Computed values

DFT (PBEsol) run on SrPdIn3Ga (Cm) finished: DOS near EF (about ±0.4 eV) = 0.379 states/eV per atom
DFT (r2SCAN) run on Ag3BiSe4 (Pc) finished: DOS near EF (about ±0.4 eV) = 0.591 states/eV per atom
DFT (r2SCAN) run on CrMo6Ta (C2/m, #12), Cmmm order finished: calculated energy gap = 0.00 eV
MACE-MPA-0 (machine-learned potential) run on CrSn2O6 (P42/mnm), -2.4% uniaxial strain along [110], other dimensions held finished: E_strained − E_unstrained = 7.150 meV atom⁻¹, σ_uniaxial (tensile > 0) = -8.786 GPa
DFT (PBEsol) run on V2Nb3Te4 (Cm, #8) finished: DOS near EF (about ±0.2 eV) = 0.755 states/eV per atom
DFT-LDA run on Al4InN2As3 (I-4m2, #119) finished: enthalpy of formation = -0.55 eV per atom
DFT (PBEsol) run on CdPd2Sc (Fm-3m, #225) finished: DOS near EF (about ±0.2 eV) = 0.578 states/eV per atom, Fermi velocity averaged over the Fermi surface = 6.256 10⁵ m/s
DFT (r2SCAN) run on Mg6SSe2Te3 (Pm, #6) finished: conduction-band effective mass = 0.26 m0